Computed values

When Ba3PtSn3 (C2/m, monoclinic) is calculated with r2SCAN, the 5d-projected local density of states at the Fermi level per eV per barium atom is 0.44, the 5d-projected local density of states at the Fermi level per eV per platinum atom is 0.33, the 5s-projected local density of states at the Fermi level per eV per tin atom is 0.025 and the 5p-projected local density of states at the Fermi level per eV per tin atom is 0.50.
We ran r2SCAN on Ni5ZnGa2 (I4/mmm, tetragonal) and found that its 3d-projected local density of states at the Fermi level per eV per nickel atom is 0.62, its 3d-projected local density of states at the Fermi level per eV per zinc atom is 0.009, its 4s-projected local density of states at the Fermi level per eV per gallium atom is 0.039 and its 4p-projected local density of states at the Fermi level per eV per gallium atom is 0.23.
When Mg5RhIn2 (I4/mmm, tetragonal) is calculated with r2SCAN, the 4d-projected local density of states at the Fermi level per eV per rhodium atom is 0.37, the 5s-projected local density of states at the Fermi level per eV per indium atom is 0.095 and the 5p-projected local density of states at the Fermi level per eV per indium atom is 0.36.
When Ni2NbIn (Fm-3m, cubic) is calculated with r2SCAN, the 3d-projected local density of states at the Fermi level per eV per nickel atom is 0.55, the 4d-projected local density of states at the Fermi level per eV per niobium atom is 0.79, the 5s-projected local density of states at the Fermi level per eV per indium atom is 0.009 and the 5p-projected local density of states at the Fermi level per eV per indium atom is 0.18.
We ran r2SCAN on zirconium digermanide (ZrGe2) (Fddd, orthorhombic) and found that its 4d-projected local density of states at the Fermi level per eV per zirconium atom is 0.57, its 4s-projected local density of states at the Fermi level per eV per germanium atom is 0.019 and its 4p-projected local density of states at the Fermi level per eV per germanium atom is 0.17.
When Ba2Ga3Al5 (P-4m2, tetragonal) is calculated with r2SCAN, the 5d-projected local density of states at the Fermi level per eV per barium atom is 0.18, the 4s-projected local density of states at the Fermi level per eV per gallium atom is 0.038, the 4p-projected local density of states at the Fermi level per eV per gallium atom is 0.18 and the 3p-projected local density of states at the Fermi level per eV per aluminum atom is 0.17.
We ran r2SCAN on triiron nitride (Fe3N) (C2221, orthorhombic) and found that its 3d-projected local density of states at the Fermi level per eV per iron atom is 0.48 and its 2p-projected local density of states at the Fermi level per eV per nitrogen atom is 0.13.
When Nb2NiSe4S2 (C2/m, monoclinic) is calculated with r2SCAN+rVV10, the 3d-projected local density of states at the Fermi level per eV per nickel atom is 0.23, the 4d-projected local density of states at the Fermi level per eV per niobium atom is 0.45, the 4p-projected local density of states at the Fermi level per eV per selenium atom is 0.10 and the 3p-projected local density of states at the Fermi level per eV per sulfur atom is 0.094.
We ran r2SCAN on MgZr2Ir2 (Immm, orthorhombic) and found that its 4d-projected local density of states at the Fermi level per eV per zirconium atom is 1.05 and its 5d-projected local density of states at the Fermi level per eV per iridium atom is 0.33.
When Ca2Ni3Ge (R-3m, rhombohedral) is calculated with r2SCAN, the 3d-projected local density of states at the Fermi level per eV per calcium atom is 0.34, the 3d-projected local density of states at the Fermi level per eV per nickel atom is 0.50, the 4s-projected local density of states at the Fermi level per eV per germanium atom is 0.076 and the 4p-projected local density of states at the Fermi level per eV per germanium atom is 0.31.
We ran r2SCAN on Ti6C4As (Cmcm, orthorhombic) and found that its 3d-projected local density of states at the Fermi level per eV per titanium atom is 0.36, its 2p-projected local density of states at the Fermi level per eV per carbon atom is 0.036, its 4s-projected local density of states at the Fermi level per eV per arsenic atom is 0.001 and its 4p-projected local density of states at the Fermi level per eV per arsenic atom is 0.027.
When Mn5Co6Ge (Immm, orthorhombic) is calculated with r2SCAN, the 3d-projected local density of states at the Fermi level per eV per manganese atom is 0.54, the 3d-projected local density of states at the Fermi level per eV per cobalt atom is 0.51, the 4s-projected local density of states at the Fermi level per eV per germanium atom is 0.031 and the 4p-projected local density of states at the Fermi level per eV per germanium atom is 0.12.
We ran r2SCAN on CaNiRhAs2 (I-4m2, tetragonal) and found that its 3d-projected local density of states at the Fermi level per eV per calcium atom is 0.40, its 3d-projected local density of states at the Fermi level per eV per nickel atom is 1.05, its 4d-projected local density of states at the Fermi level per eV per rhodium atom is 1.13, its 4s-projected local density of states at the Fermi level per eV per arsenic atom is 0.047 and its 4p-projected local density of states at the Fermi level per eV per arsenic atom is 0.43.
We ran r2SCAN on Zr6CoZn (I4/mmm) and found that its 4d-projected local density of states at the Fermi level per eV per zirconium atom is 0.83, its 3d-projected local density of states at the Fermi level per eV per cobalt atom is 0.28 and its 3d-projected local density of states at the Fermi level per eV per zinc atom is 0.017.
When CoRuRh6 (P4/mmm, tetragonal) is calculated with r2SCAN, the 3d-projected local density of states at the Fermi level per eV per cobalt atom is 1.06, the 4d-projected local density of states at the Fermi level per eV per ruthenium atom is 1.05 and the 4d-projected local density of states at the Fermi level per eV per rhodium atom is 0.85.
We ran r2SCAN on SrMgZn2 (P63/mmc) and found that its 4d-projected local density of states at the Fermi level per eV per strontium atom is 0.86 and its 3d-projected local density of states at the Fermi level per eV per zinc atom is 0.005.